Computed values

Crystal, Space group, Theory, Volume [Å³/atom]
Ba2PtIrN2, P4/mmm, r²SCAN, 22